With PBEsol on r2SCAN geometries, we obtain for Ni migration by the vacancy mechanism in ZrN (Fm-3m) (on Zr's site, paired with a vacancy of Zr) (remark: the same calculation in r2SCAN missed its lab check) a diffusion activation energy at constant vacancy concentration of 2.68 eV. With PBEsol on r2SCAN geometries, we obtain for vacancy-assisted Si migration in Ta2N (P-31m) (occupying the Ta lattice site, associated with a missing Ta atom) (remark: the same calculation in r2SCAN missed its lab check) a diffusion activation energy at constant vacancy concentration of 2.54 eV. With r²SCAN, we obtain for vacancy-assisted Ti migration in TaC (Fm-3m) (occupying the Ta lattice site, associated with a missing Ta atom) (remark: this method missed its lab check) a diffusion activation energy at constant vacancy concentration of 5.45 eV. Calculations on vacancy-assisted Al migration in W2C (P-31m) (occupying the W lattice site, associated with a missing W atom) with RPBE on r2SCAN geometries (remark: the same calculation in r2SCAN missed its lab check) yield a diffusion activation energy at constant vacancy concentration of 2.64 eV.